DFT-PBEsol gives WPb2 (No. 180) an average volume per atom of 21.7 Å³/atom. DFT-PBEsol gives MoSi2 (P6/mmm) a computed bandgap of 0.00 eV. PET-OMat-S (machine-learned potential) gives LaSb (No. 225) (cell parameters taken from ErSb) (remark: without LO-TO splitting) an ω_max(Γ) of 162 cm^-1. DFT (r2SCAN) gives PtPdSi (No. 216) ([001] axis strained uniaxially by +3%) a computed bandgap of 0.00 eV. MACE-MPA-0 (machine-learned potential) predicts that a 2D slab of CoCl2 (uniaxial strain of +2% in the sheet plane, transverse to the shortest primitive vector) has an energy relative to the unstrained structure of 1.709 meV atom⁻¹ and a σ2D (uniaxial, tensile positive) of 0.753 N/m. PBE+D3(BJ) gives WS2 (No. 194) (+3.6% (0001) biaxial strain, out-of-plane dimension fixed) an avg. NN distance rNN of 2.434 angstrom, a distance from tungsten to the closest atom in its first coordination shell of 2.434 angstrom and a maximum distance from W to its first-shell neighbors of 2.434 angstrom. DFT (LDA) gives WTiO4 (I-4m2) (+1.5% biaxial strain in the (001) plane) an average volume per atom of 10.7 Å³/atom. SevenNet-l3i5 (machine-learned potential) gives Ba2H6CoO6 (P21/c) (+2.4% biaxial strain in the (010) plane) an energy relative to the unstrained structure of 2.261 meV atom⁻¹ and an average in-plane stress (tensile positive) of 1.277 GPa.